Compound & Symmetry & Functional & Remark & Enthalpy of mixing ΔH$_{mix}$ from the I-42m end members Ga$_4$PBi$_2$Sb and Al$_4$PBi$_2$Sb [meV atom⁻¹] \\
\hline
ordered AlGaP$_{0.5}$Sb$_{0.5}$Bi & C2, no. 5 & DFT (PBE) & doubtful: it includes the strain energy of another functional's geometry & 2.853 \\
ordered Al$_{1.5}$Ga$_{0.5}$P$_{0.5}$Sb$_{0.5}$Bi & Cm, no. 8 & DFT (PBEsol) & - & 3.098 \\